{"formula": "m-hafnia", "case": "Ca–F defect pair (Ca_Hf–F_O), charge 0, spin 1/2, on the O site with 3 Hf at a mean 2.08 Å, about C1 symmetry, nucleus: O with 2 Hf at 2.04 to 2.12 Å, 1 O at 2.13 Å and 1 Ca at 2.35 Å, with the most spin", "xc": "DD-PBE0 on HSE06 geometries", "remark": "this charge is never the stable one", "isotropic part of the ¹⁷O hyperfine tensor [MHz]": -44.0, "anisotropic part b of the ¹⁷O hyperfine interaction (A∥ = a_iso + 2b) [MHz]": -96.2, "oxygen-17 quadrupole coupling constant (QCC) [MHz]": -10.5, "Voronoi atomic spin population ρ [electrons]": 0.605}
{"formula": "α-Al2O3", "sg": "R-3c", "case": "Mg on Al's site next to N on O's site, charge +1, spin 1/2, about C1 symmetry, nucleus: O with 1 N at 1.42 Å, 1 Mg at 1.95 Å and 2 Al at 1.97 to 2.15 Å, 1.42 Å from the atom with the most spin", "xc": "r2SCAN on HSE06 geometries", "remark": "in a test radical the isotropic part was over 25% off the all-electron value", "isotropic part of the ¹⁷O hyperfine tensor [MHz]": -18.1, "anisotropic part b of the ¹⁷O hyperfine interaction (A∥ = a_iso + 2b) [MHz]": -18.1}
{"formula": "monoclinic ZrO2", "sg": "P21/c", "case": "Sc on Zr's site next to Y on Zr's site, charge -1, spin 1/2, about C1 symmetry, nucleus: O with 1 Sc at 2.15 Å, 1 Zr at 2.18 Å and 1 Y at 2.36 Å, with the most spin", "xc": "DD-PBE0 on HSE06 geometries", "remark": "this charge is never the stable one", "isotropic part of the ¹⁷O hyperfine tensor [MHz]": -38.4, "anisotropic part b of the ¹⁷O hyperfine interaction (A∥ = a_iso + 2b) [MHz]": -122, "oxygen-17 quadrupole coupling constant (QCC) [MHz]": -15.0, "Voronoi atomic spin population ρ [electrons]": 0.834}